{"formula": "α-cristobalite SiO2(101) with 4.9 single silanols per nm²", "case": "gain peak (mostly the umbrella of CH3 bonded to Al; the lower in wavenumber of 2 such) in the infrared difference spectrum (after less before, reacting groups only, field normal to the surface, 20 cm-1 line width) of the step O-SiMe3* + [AlMe2(OiPr)]2 → O-Al2Me3(OiPr)2* + SiMe4 (earlier: SiMe3(NMe2) binds at O-H and loses NMe2 as HNMe2), 1.6 nm² cell", "xc": "r2SCAN+rVV10", "remark": "not checked against measurements; the product may have lower forms", "infrared intensity gained (per cell, as that of one line of the same height) [km/mol]": 17}